First-principles data

hexagonal AuB2 (P6/mmm, No. 191)
functional: r²SCAN
formation energy: 0.7 eV per atom